First-principles data

gas-phase dissociative ionization e⁻ + Si(allyl)Cl3 → Si(allyl)Cl2 + Cl⁺ + 2 e⁻ / B2GP-PLYP-D3(BJ)//ωB97X-D3(BJ) (remark: not checked against measurements) / thermochemical onset at 0 K 17.60 eV
dissociative electron capture by gaseous TaCl₅(AsH₃) to form the TaCl₅⁻ anion and neutral AsH₃ / ωB97M-V//ωB97X-D3(BJ) (remark: not checked against measurements; far from the other functionals) / thermochemical onset at 0 K -2.27 eV
gas-phase dissociative electron attachment e⁻ + ZnMe(GeH3) → ZnMe⁻ + GeH3 / ωB97M-V//ωB97X-D3(BJ) (remark: not checked against measurements) / thermochemical onset at 0 K 2.09 eV
SnH₂I⁻ + I dissociation channel of electron attachment to an isolated SnH₂I₂ molecule / B2GP-PLYP-D3(BJ)//ωB97X-D3(BJ) (remark: not checked against measurements) / thermochemical onset at 0 K 0.03 eV
gas-phase dissociative ionization e⁻ + SiH(NEt2) → Si(NEt2) + H⁺ + 2 e⁻ / PBE0-D3(BJ)//ωB97X-D3(BJ) (remark: not checked against measurements) / thermochemical onset at 0 K 16.69 eV
gas-phase dissociative electron attachment e⁻ + ZrCp2Me → ZrCpMe + Cp⁻ / r2SCAN-D4//ωB97X-D3(BJ) (remark: not checked against measurements) / thermochemical onset at 0 K 2.78 eV
gas-phase electron-impact dissociative ionization e + RhClBr → RhBr⁺ + Cl + 2e / CCSD(T)//ωB97X-D3(BJ) (remark: not checked against measurements) / thermochemical onset at 0 K 11.80 eV
gas-phase electron-impact dissociative ionization e + RhH(CO)₄ → Rh(CO)₄⁺ + H + 2e / ωB97M-V//ωB97X-D3(BJ) (remark: not checked against measurements) / thermochemical onset at 0 K 9.32 eV
the gas-phase dissociative electron attachment e⁻ + AlHBr2 → AlHBr + Br⁻ / r2SCAN-D4//ωB97X-D3(BJ) (remark: not checked against measurements) / thermochemical onset at 0 K 0.93 eV
the gas-phase dissociative ionization e⁻ + SiOF2 → SiOF + F⁺ + 2 e⁻ / ωB97M-V//ωB97X-D3(BJ) (remark: not checked against measurements) / thermochemical onset at 0 K 23.59 eV
gas-phase dissociative electron attachment e⁻ + Se(SiMe3)Cl → Se(SiMe3) + Cl⁻ / B2GP-PLYP-D3(BJ)//ωB97X-D3(BJ) (remark: not checked against measurements) / thermochemical onset at 0 K -0.94 eV
gas-phase EI fragmentation pathway PdOF + e⁻ → PdF + O⁺ + 2e⁻ / B2GP-PLYP-D3(BJ)//ωB97X-D3(BJ) (remark: not checked against measurements) / thermochemical onset at 0 K 16.37 eV